Calculated properties

Compound, Space group, Case, Theory, VBM depth below vacuum [eV]
C16H12CdN10S2, P-1, "(011) surface, ending in H over CH, from the bulk band edges", r2SCAN+rVV10, 5.84
orthorhombic Y3GaS6(010) surface, "Cmc2_1, No. 36", "2 S termination above S, from the bulk band edges", HSE06, 7.56
orthorhombic sodium bis(oxalate)borate(001) surface, "Cmcm, No. 63", "O termination above O and C, from the bulk band edges", HSE06, 8.99
monoclinic BiInS3(100) surface, "P2_1/m, No. 11", "S termination above InS, from the bulk band edges", HSE06, 6.50